Computed values

Crystal & Space group & Case & Functional & Remark & Result \\
\hline
RbKIn2Te4 & I422 & - & r2SCAN+rVV10 & - & indium 5p occupation number per atom 1.7; tellurium 5s occupation number per atom 1.7; barycentre of the filled part of the Te 5s band referenced to the valence band edge E$_{v}$ -10.18 eV; tellurium 5p occupation number per atom 4.6; barycentre of the filled part of the Te 5p band referenced to the valence band edge E$_{v}$ -1.49 eV \\
Sn$_{2}$HgCa$_{4}$ & R$\bar{3}$m, No. 166 & - & r2SCAN meta-GGA & - & CIE L* 80; colour parameter a* 2; b* -1; C* (CIELAB color) 2 \\
CeH2Cl & P-3m1 & - & r2SCAN+rVV10 & - & hole effective mass in the ab plane 11 m₀ \\
MgScY$_{2}$ & P4/mmm, No. 123 & - & r2SCAN meta-GGA & - & average partial charge on yttrium by Bader partitioning 0.77 e; average partial charge on scandium by Bader partitioning -0.71 e; average partial charge on magnesium by Bader partitioning -0.83 e \\
PdBaO$_{2}$ & Cmcm, No. 63 & - & r2SCAN meta-GGA & - & density-of-states mass of conduction electrons 5.2 m₀; 300 K effective density of conduction-band states N$_{C}$ 3e+20 cm⁻³; E$_{CB2}$ − E$_{CB1}$ 0.00 eV; effective hole mass 2.9 m₀; hole density-of-states effective mass 6.2 m₀; effective density of states at the valence band edge at 300 K 3.8e+20 cm⁻³ \\
AuLa$_{5}$ & Cm, No. 8 & - & r2SCAN meta-GGA & - & product of resistivity and electron mean free path along the least favourable axis 28.9 ×10⁻¹⁶ Ω m²; degree of transport spin polarisation 0.0 % \\
CeK$_{3}$P$_{2}$S$_{8}$ & P2$_{1}$/c, No. 14 & - & r2SCAN+rVV10 & elastically unstable & single-crystal elastic constant C11 35.3 GPa; single-crystal elastic constant C12 13.9 GPa; single-crystal elastic constant C13 15.7 GPa; single-crystal elastic constant C22 36.9 GPa; single-crystal elastic constant C23 13.5 GPa; single-crystal elastic constant C33 30.9 GPa \\
Mn$_{2}$SiSe$_{4}$ & Pnma, No. 62 & - & r2SCAN meta-GGA & - & ∂E$_{g}$/∂p -53.8 meV/GPa; calculated hydrostatic deformation potential of the gap (dE_g/dlnV) 2.76 eV; calculated derivative of the smallest direct gap with respect to ln V 2.76 eV; logarithmic derivative of the magnetic moment with respect to volume 0.16; bulk modulus 51.4 GPa \\
TlUSe2F & P21/m & - & r2SCAN+rVV10 & - & formation energy relative to the convex hull 65 meV atom⁻¹; cohesive energy per atom 4.72 eV/atom; D$_{calc}$ 7.33 g/cc; formation energy per atom including spin-orbit coupling -1.762 eV/atom \\
ThAgCsSe$_{3}$ & Cmcm, No. 63 & - & r2SCAN+rVV10 & - & volume per atom 31.1 Å^3/atom \\
Ti$_{3}$Co$_{2}$P$_{6}$TeO$_{24}$ & R3, No. 146 & - & r2SCAN+U & - & cobalt 3d occupation number per atom 7.2; barycentre of the filled part of the Co 3d band referenced to the valence band edge E$_{v}$ -4.11 eV; titanium 3d occupation number per atom 2.0; barycentre of the filled part of the Ti 3d band referenced to the valence band edge E$_{v}$ -4.82 eV; phosphorus 3p occupation number per atom 1.0; barycentre of the filled part of the P 3p band referenced to the valence band edge E$_{v}$ -7.55 eV \\
Mg$_{23}$Gd$_{6}$C & Fm$\bar{3}$m, No. 225 & - & r2SCAN meta-GGA & - & calculated band-gap energy 0.00 eV \\
PtNb$_{5}$Ti$_{6}$ & Immm, No. 71 & - & r2SCAN meta-GGA & - & average Bader volume per Ti atom 11.7 Å^3; average Bader volume per Nb atom 21.4 Å^3; average Bader volume per Pt atom 26.0 Å^3 \\
MnCo$_{2}$Na$_{2}$O$_{6}$ & C2/m, No. 12 & - & r2SCAN+U shifted to the HSE06 gap & - & n$_{∞}$ 2.17; ε$_{inf}$ 4.73; 589 nm refractive index 2.27; static electronic birefringence 0.298; birefringence at 589 nm 0.346; Abbe no. 16 \\
RbTlFe2Br8 & P-1 & - & r2SCAN+U+rVV10 & - & formation energy relative to the convex hull 37 meV atom⁻¹; D$_{calc}$ 4.03 g/cc; formation energy per atom including spin-orbit coupling -0.910 eV/atom \\
Cs2Mg2S3 & C2/m & - & r2SCAN+rVV10 & - & average Bader volume per Cs atom 37.7 Å^3; average Bader volume per Mg atom 6.3 Å^3; average Bader volume per S atom 38.8 Å^3 \\
Sc12Fe6Sb & Im-3 & - & r2SCAN meta-GGA & - & interstitial electron count per f.u. 0.46 \\
Na$_{6}$Si$_{2}$S$_{7}$ & C2/c, No. 15 & - & r2SCAN+SOC & - & magnitude of the valence-band spin splitting 0.00 meV; valence-band spin-splitting strength α$_{v}$ 0.00 eV Å; spin splitting of the conduction band 0.00 meV; conduction-band spin-splitting coefficient α 0.00 eV Å \\
LiPa5S8 & C2 & - & r2SCAN meta-GGA & - & principal component of the electric field gradient at the lithium site 0.10 ×10²¹ V/m²; asymmetry parameter η of the Li EFG tensor 0.01; magnitude of C$_{Q}$(Li) 0.100 MHz; maximum lithium nuclear quadrupole resonance (NQR) frequency 0.050 MHz \\
NpCuKS$_{3}$ & Cmcm, No. 63 & - & r2SCAN shifted to the HSE06 gap & - & calculated absorption threshold measured from the band-gap energy 0.12 eV; direct optical absorption onset E$_{onset}$ at 10 μm⁻¹ 2.32 eV; α$_{direct}$ at λ = 589 nm 1.2 per μm; theoretical maximum power conversion efficiency of a 0.5 μm thick solar cell from direct absorption 19.6 % \\
C$_{5}$H$_{10}$N$_{10}$O$_{2}$ & P$\bar{1}$, No. 2 & - & HSE06 hybrid DFT & - & calculated E$_{g}$ (direct) 4.60 eV; calculated band gap including spin-orbit coupling 4.58 eV \\
SnHf$_{6}$Sb$_{2}$ & P$\bar{6}$2m, No. 189 & 121Sb Mössbauer spectroscopy & r2SCAN meta-GGA & - & Sb IS vs. InSb 2.60 mm/s; Mössbauer quadrupole coupling of antimony -2.11 mm/s; principal component of the electric field gradient at the antimony site 4.82 ×10²¹ V/m²; asymmetry parameter η of the Sb EFG tensor 0.00 \\
ZnPd$_{4}$La$_{2}$Si$_{3}$ & P$\bar{4}$m2, No. 115 & - & r2SCAN meta-GGA & - & imaginary part of the interband dielectric function at 3 eV 8.2; imaginary part of the interband dielectric function at 5 eV 6.9 \\
W$_{3}$Te$_{2}$Se$_{2}$S$_{2}$ & P3m1, No. 156 & - & r2SCAN meta-GGA & - & E$_{g}$ (r2SCAN, no SOC) 0.05 eV \\
HfNb3C4 & Cmmm & - & r2SCAN meta-GGA & - & minimum Nb–C interatomic distance 2.24 Å; minimum Hf–C interatomic distance 2.28 Å \\
TaMgCa$_{2}$O$_{6}$ & P2$_{1}$/c, No. 14 & - & r2SCAN meta-GGA & - & density of states at the Fermi level 0.59 per eV per atom \\
TlCs$_{2}$PCl$_{6}$ & Fm$\bar{3}$m, No. 225 & - & r2SCAN+rVV10 & - & principal component of the electric field gradient at the cesium site 0.00 ×10²¹ V/m²; principal component of the electric field gradient at the thallium site 0.00 ×10²¹ V/m²; principal component of the electric field gradient at the phosphorus site 0.00 ×10²¹ V/m²; principal component of the electric field gradient at the chlorine site 15.8 ×10²¹ V/m²; asymmetry parameter η of the Cl EFG tensor 0.00; magnitude of C$_{Q}$(Cl) 31.2 MHz \\
Pt$_{4}$IrRh$_{3}$ & I4/mmm, No. 139 & - & r2SCAN meta-GGA & - & CIE L* 91; colour parameter a* 0.00; b* 2; C* (CIELAB color) 2 \\
GaRh$_{2}$Zr$_{2}$ & Immm, No. 71 & - & r2SCAN meta-GGA & - & unscreened intraband plasma energy 4.35 eV; smallest eigenvalue of the unscreened plasma frequency tensor 3.23 eV; energy of the lowest-lying plasmon 13.92 eV; localised surface plasmon Q factor (−ε$_{1}$/ε$_{2}$) for 633 nm light 0.06; solar absorptance of an opaque sample 43 %; daylight transmittance of a 10 nm film 29 % \\
InAgCa$_{2}$ & P4/mmm, No. 123 & - & r2SCAN meta-GGA & - & silver 4d occupation number per atom 9.9; silver 4d band centre (filled states only, Fermi level at zero) -4.70 eV; indium 5s occupation number per atom 1.6; indium 5s band centre (filled states only, Fermi level at zero) -5.20 eV; indium 5p occupation number per atom 3.1; indium 5p band centre (filled states only, Fermi level at zero) -1.29 eV \\
PdPt4B & C2/c & - & r2SCAN meta-GGA & - & average partial charge on palladium by Bader partitioning 0.13 e; average partial charge on platinum by Bader partitioning -0.18 e; average partial charge on boron by Bader partitioning 0.58 e \\
Th$_{2}$CeCs$_{3}$Se$_{6}$ & C2/m, No. 12 & - & r2SCAN+rVV10 & - & magnitude of the Ce spin magnetic moment with spin-orbit coupling 1.11 μ_B; spin contribution to the total magnetic moment with SOC 1.62 μB per formula unit \\